DFT results

HfO2, tetragonal, S.G. P42/nmc, cation sites 6.25% Si and 6.25% Sn, stress-free, one quasi-random Hf28Si2Sn2O64 cell
functional: r²SCAN+rVV10
remark: the tetragonal cell is distorted, and is tetragonal only on average
average effective coordination number of O: 2.9
average bond length l_av of O: 2.062 Å

antipolar orthorhombic (Pbca) Hf0.5Zr0.5O2 with Mg on 6.25% of the cation sites and compensating vacancies on 3.12% of the O sites, clamped to the polar phase's (111) plane at -2% biaxial strain, in its own lowest orientation, one quasi-random Hf15Zr15Mg2O62 cell
functional: r²SCAN+rVV10
average effective coordination number of O: 3.5
average bond length l_av of O: 2.122 Å